Simulation summary

formula & system & method & remark & result \\
\hline
Ba-substituted polar orthorhombic ZrO2 with Ba on 3.12% of cation sites and 1.56% of the O sites vacant to compensate it & (111) film at 0% biaxial strain, one quasi-random Zr31BaO63 cell, single domain, axis 1 the long one and 3 along the polarization as counted from fluorite & r2SCAN+rVV10 & - & clamped-ion piezoelectric coefficient e33 0.61 C/m²; e33, ionic part -2.26 C/m²; C33 at fixed internal atomic coordinates 408 GPa \\
wurtzite Al0.75Sc0.25N alloyed with Ca at 4.17% of the metal sites and O at 4.17% of the non-metal sites & stress-free, one quasi-random Al34Sc12Ca2N46O2 cell, single domain & r2SCAN+rVV10 & - & clamped-ion piezoelectric coefficient e33 -0.48 C/m²; e33, ionic part 2.70 C/m²; C33 at fixed internal atomic coordinates 371 GPa \\
wurtzite-structure AlN containing 4.17 at.% zinc and 2.08 at.% tantalum relative to total cations & stress-free, one quasi-random Al45Zn2TaN48 cell, single domain & r2SCAN+rVV10 & - & clamped-ion piezoelectric coefficient e33 -0.47 C/m²; e33, ionic part 2.03 C/m²; C33 at fixed internal atomic coordinates 466 GPa \\
wurtzite polymorph of Al0.67Sc0.33N with As substituting for 2.08 of every 100 anions & stress-free, one quasi-random Al32Sc16N47As cell, single domain & r2SCAN+rVV10 & - & clamped-ion piezoelectric coefficient e33 -0.49 C/m²; e33, ionic part 2.89 C/m²; C33 at fixed internal atomic coordinates 362 GPa \\
wurtzite-structure AlN containing 8.33 at.% gallium and 8.33 at.% gadolinium relative to total cations & stress-free, one quasi-random Al40Ga4Gd4N48 cell, single domain & r2SCAN+rVV10 & - & clamped-ion piezoelectric coefficient e33 -0.53 C/m²; e33, ionic part 2.01 C/m²; C33 at fixed internal atomic coordinates 438 GPa \\
polar orthorhombic (Pca21) ZrO2 with Al on 6.25% of the cation sites and compensating vacancies on 1.56% of the O sites & (001) film at -3% biaxial strain, one quasi-random Zr30Al2O63 cell, single domain, axis 1 the long one and 3 along the polarization as counted from fluorite & r2SCAN+rVV10 & functionals disagree widely & clamped-ion piezoelectric coefficient e33 0.63 C/m²; e33, ionic part -0.91 C/m² \\
Al-substituted polar orthorhombic Hf0.5Zr0.5O2 with Al on 6.25% of cation sites and 1.56% of the O sites vacant to compensate it & stress-free, one quasi-random Hf15Zr15Al2O63 cell, single domain, axis 1 the long one and 3 along the polarization as counted from fluorite & r2SCAN+rVV10 & - & clamped-ion piezoelectric coefficient e33 0.56 C/m²; e33, ionic part -1.93 C/m²; C33 at fixed internal atomic coordinates 448 GPa \\
Tb-substituted polar orthorhombic Hf0.5Zr0.5O2 with Tb on 12.5% of cation sites and 3.12% of the O sites vacant to compensate it & stress-free, one quasi-random Hf14Zr14Tb4O62 cell, single domain, axis 1 the long one and 3 along the polarization as counted from fluorite & r2SCAN+rVV10 & functionals disagree widely & clamped-ion piezoelectric coefficient e33 0.50 C/m²; e33, ionic part -1.30 C/m² \\
wurtzite-structure AlN containing 16.7 at.% zinc and 16.7 at.% hafnium relative to total cations & (0001) film at -3% biaxial strain, one quasi-random Al32Zn8Hf8N48 cell, single domain & r2SCAN+rVV10 & - & clamped-ion piezoelectric coefficient e33 -0.77 C/m²; e33, ionic part 2.17 C/m²; C33 at fixed internal atomic coordinates 469 GPa \\
wurtzite-structure Al0.75Sc0.25N with 18.8% cation-site occupancy by zirconium and 6.25% charge-compensating metal-site vacancies & stress-free, one quasi-random Al24Sc12Zr9N48 cell, single domain & r2SCAN+rVV10 & - & clamped-ion piezoelectric coefficient e33 -0.17 C/m²; e33, ionic part 3.72 C/m²; C33 at fixed internal atomic coordinates 346 GPa \\
polar orthorhombic (Pca21) Hf0.75Zr0.25O2 with La on 12.5% of the cation sites and compensating vacancies on 3.12% of the O sites & stress-free, one quasi-random Hf21Zr7La4O62 cell, single domain, axis 1 the long one and 3 along the polarization as counted from fluorite & r2SCAN+rVV10 & functionals disagree widely & clamped-ion piezoelectric coefficient e33 0.46 C/m²; e33, ionic part -0.42 C/m² \\
wurtzite GaN with Sc on 25% of the cation sites & stress-free, one quasi-random Ga36Sc12N48 cell, single domain & r2SCAN+rVV10 & - & clamped-ion piezoelectric coefficient e33 -0.88 C/m²; e33, ionic part 2.40 C/m²; C33 at fixed internal atomic coordinates 383 GPa \\